DFT results

WRhPtNi [No. 119], Cu-for-Pt substitution (CuPt), 1 in 8; HSE06 (remark: doubtful: it includes the strain energy of another functional's geometry); substitution energy 1.34 eV